Calculated properties

* GeH$_3$(CF$_3$) → GeH$_2$(CF$_3$) + H (gas phase): ωB97M-V//ωB97X-D3(BJ) (remark: not checked against measurements) dissociation energy at 0 K 3.59 eV
* the gas-phase dissociation B(SiMe3)Cl2 → BCl2 + SiMe3: ωB97M-V//ωB97X-D3(BJ) (remark: not checked against measurements) dissociation energy at 0 K 3.95 eV
* the gas-phase dissociation 4-NCC6H4NH2 → C7H4N (SMILES N#Cc1cc[c]cc1) + NH2, parent molecule: 4-aminobenzonitrile: ωB97M-V//ωB97X-D3(BJ) (remark: not checked against measurements) dissociation energy at 0 K 4.59 eV
* gas-phase dissociation thd → (CH3)3CCCHC(O)C(CH3)3 + O, parent molecule: the neutral radical of the 2,2,6,6-tetramethyl-3,5-heptanedionato ligand: PBE0-D3(BJ)//ωB97X-D3(BJ) (remark: not checked against measurements) dissociation energy at 0 K 5.31 eV
* SiFBr$_2$I → SiFBrI + Br (gas phase): ωB97M-V//ωB97X-D3(BJ) (remark: not checked against measurements) dissociation energy at 0 K 3.85 eV
* gas-phase dissociation AlH2(SMe) → AlH(SMe) + H: CCSD(T)//ωB97X-D3(BJ) (remark: not checked against measurements) dissociation energy at 0 K 3.58 eV
* the gas-phase dissociation BH2(OSiMe3) → BH2 + OSiMe3: B2GP-PLYP-D3(BJ)//ωB97X-D3(BJ) (remark: not checked against measurements) dissociation energy at 0 K 6.54 eV
* gas-phase dissociation MoCp(NO) → Mo(NO) + Cp: r2SCAN-D4//ωB97X-D3(BJ) (remark: not checked against measurements; a ground state's spin is unsure) dissociation energy at 0 K 3.41 eV